DFT-PBEsol gives the fcc Rh Σ9 (221)[1-10] symmetrical tilt grain boundary containing S (solute concentration per unit boundary area: 1.15 nm⁻²) (remark: the same calculation in r2SCAN missed its lab check) a segregation energy at the most favorable segregation site, referenced to the lowest-energy bulk Rh site (negative means segregation is favorable) of -1.69 eV.